First-principles data

Task: estimate the HSE06 on r²SCAN geometries result for an O atom (bonded to 2 Ga and 1 Zn at 1.84 to 1.92 Å) in a-InGaZnO4 (cooling rate 270 K/ps) (no defects, quench #7) (remark: such values missed their lab check; a learned potential made the glass; the sign means little, as η is near 1).
Answer: C_Q(¹⁷O) 4.63 MHz